Simulation summary

Calculations on SiGe (I-4m2) with DFT-LDA yield a DOS near E_F (about ±0.2 eV) of 0.360 states/eV per atom.